Calculated properties

Task: estimate the r2SCAN+rVV10 result for 6.25 cat% Sr-doped polar orthorhombic HfO₂ (Pca21) with charge-compensating vacancies on 3.12% of the oxygen sites and dopants sequentially filling neighboring cation layers perpendicular to the c axis (Hf₃₀Sr₂O₆₂ cell at its equilibrium lattice parameters).
Answer: mean static relative permittivity at constant strain 22.3, εaa(0) at fixed strain, a being the long axis 19.9, static relative permittivity εr along the b axis at constant strain 22.3 and static dielectric constant parallel to the polarization axis c at constant strain 24.7

Task: estimate the PBEsol + a Boltzmann size-effect model result for CaRh₂Ge₂ [I4/mmm, no. 139] (orientation-averaged, single crystal, diffuse surface scattering (p = 0)) (remark: not checked against measurements; its bulk resistivity comes from a calculation that missed its lab check).
Answer: film resistivity ρ at t = 5 nm, T = 295 K 32.0 μΩ·cm, film resistivity ρ at t = 10 nm, T = 295 K 23.5 μΩ·cm, film resistivity ρ at t = 20 nm, T = 295 K 18.9 μΩ·cm and film resistivity ρ at t = 50 nm, T = 295 K 16.0 μΩ·cm

Task: estimate the RPBE//r2SCAN+rVV10 result for the etch step *ZrF4 + HF(g) → *ZrF4-F + H (on 1 O) (HF splitting its H-F bond) on fluorinated monoclinic ZrO2(-111), with 18.0 F per nm² (at a site with one Zr that starts bonded to O at 1.97, O at 1.99, O at 2.24, F at 2.02, F at 2.07, F at 2.16 and F at 2.36 Å, 1.33 nm² cell) (remark: not checked against measurements; the product is barely a minimum; the surface is metastable, as it has a lower form).
Answer: Ea,rev -0.01 eV

Task: estimate the DFT (r2SCAN) result for a vacancy on O's site in wurtzite BeO [P63mc] (charge +2) (remark: a lower structure may have been missed; this charge state may not be the stable one).
Answer: vacancy–Be distance (3 nearest Be atoms) 2.05 angstrom and vacancy–Be distance (4th nearest Be atom) 2.24 angstrom

Task: estimate the HSE06 on r2SCAN geometries result for an In atom (bonded to 6 O; 3.64 Å from the defect) at an O vacancy holding one H (charge -1; as H on metal; the missing O was bonded to 1 In, 2 Ga and 1 Zn; nearest metals Zn at 1.5 Å, Ga at 1.8 Å, Ga at 2.1 Å, Zn at 2.6 Å and In at 3.6 Å) in amorphous In-Ga-Zn oxide (In:Ga:Zn = 2:3:1) (remark: such values missed their lab check, which had only other elements; a learned potential made the glass; metals trap two of the electrons, and in HSE06 such forms are almost never as stable as charge +1).
Answer: ¹¹⁵In NQCC (C_Q) -172 MHz

Q: What does r2SCAN with HSE06 band edges + a polaron self-interaction correction give for a Zn_In center in ordered In₀.₁₂₅Al₀.₈₇₅N [Cm, no. 8] (ordered phase of the alloy) (remark: the host's gap may be too narrow; this method missed its lab check)?
A: The acceptor ionization energy (0/-1) is 1.21 eV and the charge-state transition level (0/-1) under the CBM is 3.32 eV.

Q: What does LAK on r2SCAN geometries give for a Ga atom (bonded to 5 O; 3.65 Å from the defect) at an O vacancy (charge +2; the missing O was bonded to 1 In, 2 Ga and 1 Zn; nearest metals Ga at 2.3 Å, In at 2.4 Å, Ga at 2.5 Å, Ga at 2.8 Å and Zn at 2.9 Å) in amorphous InGaZnO4 (remark: such values missed their lab check; a learned potential made the glass)?
A: The ⁷¹Ga quadrupole coupling constant (C_Q) is -15.3 MHz.

Q: What does CCSD(T)//ωB97X-D3(BJ) give for the gas-phase dissociative electron attachment e⁻ + AlOF2 → AlOF⁻ + F (remark: not checked against measurements)?
A: The Eth (thermochemical, 0 K) is 3.37 eV.

Q: What does rev-vdW-DF2 give for Al(N(CH3)2)2(Me-amd) adsorbed on Al-terminated RuAl(100) (Me-amd: N,N'-dimethylacetamidinate) (remark: this method missed its lab check)?
A: The adsorption energy ΔE_ads (exothermic negative) is -2.89 eV and the formation energy relative to Al(s), CH₄(g), NH₃(g) and H₂(g) is 3.82 eV.

Q: What does hybrid DFT (HSE06) give for Mg on Si's site in alpha-quartz SiO2 [P3221] (net spin 1 μB at charge -1 and 0 μB at charge -2) (remark: other motions may carry the capture; the carrier moves to other atoms on the way, and a lower barrier may exist; such barriers missed their lab check, and real ones can be far lower)?
A: The Marcus hole-capture barrier, q = -2 is 0.85 eV.

Task: estimate the LAK on r2SCAN geometries result for an O atom (bonded to 1 In, 2 Ga and 1 Zn at 1.85 to 2.33 Å) in amorphous indium gallium zinc oxide with an atomic ratio of In:Ga:Zn = 2:2:1 (no defects, quench #1) (remark: such values missed their lab check; a learned potential made the glass).
Answer: oxygen-17 quadrupolar coupling C_Q 3.67 MHz

Task: estimate the scalar-relativistic LDA result for an isolated pair of neutral N and Br atoms (lowest electronic state found, relative to the separate atoms) (remark: not checked against measurements).
Answer: E_int at R = 0.9 Å 64.45 eV, E_int at R = 1 Å 35.95 eV, E_int at R = 1.1 Å 18.78 eV, E_int at R = 1.2 Å 8.628 eV, E_int at R = 1.3 Å 2.727 eV and E_int at R = 1.4 Å -0.614 eV